Within r2SCAN+rVV10, K3Ir9In3Sn8 in P3m1 is found to have a net spin moment of 0.0 Bohr magnetons per atom.

Within B3LYP, LaCu16Zn8Ge7S31Br in Cm, no. 8 is found to have a net spin moment of 0.0 Bohr magnetons per atom.

Within r2SCAN+rVV10, ordered SnTe0.5Se0.5 in R3m, no. 160 is found to have a net spin moment of 0.0 Bohr magnetons per atom.

Within DFT-r2SCAN, RbMgSb in Cmcm, no. 63 is found to have a net spin moment of 0.0 Bohr magnetons per atom.

Ni2Mn5O12 in P2/m, no. 10 was studied in r2SCAN+U, where its net spin moment equals 0.8 Bohr magnetons per atom.

V3Be2Si in Cmcm was studied in DFT-r2SCAN, where its net spin moment equals 0.0 Bohr magnetons per atom.

Within DFT-r2SCAN, LaMnBi2 in P4/nmm, no. 129 (remark: the magnetic order is undecided) is found to have a net spin moment of 0.0 Bohr magnetons per atom.

Within DFT-r2SCAN, Sr5GdMg6O11N in P-1, no. 2 (remark: the magnetic order is undecided) is found to have a net spin moment of 0.3 Bohr magnetons per atom.

Within DFT-r2SCAN, NdCdAsO in P4/nmm, no. 129 (remark: 4f moments left out) is found to have a net spin moment of 0.0 Bohr magnetons per atom.

ZrNbGa4 in Cmcm, no. 63 was studied in DFT-r2SCAN, where its net spin moment equals 0.0 Bohr magnetons per atom.

Within DFT-HSE06, Rb4NiPtAs4 in C2/m is found to have a net spin moment of 0.0 Bohr magnetons per atom.

Within DFT-r2SCAN, MgMnW3N5 in Cm, no. 8 is found to have a net spin moment of 0.0 Bohr magnetons per atom.

Within DFT-r2SCAN, hexagonal MnFeP in P-62m is found to have a net spin moment of 1.5 Bohr magnetons per atom.

Within DFT-r2SCAN, YMnFeO4 in Pnma, no. 62 is found to have a net spin moment of 0.0 Bohr magnetons per atom.

Within DFT-r2SCAN, Hf2Ti2C3As in P63/mmc, no. 194 is found to have a net spin moment of 0.0 Bohr magnetons per atom.

Ti2W2AlC3 in P63/mmc, no. 194 was studied in DFT-r2SCAN, where its net spin moment equals 0.0 Bohr magnetons per atom.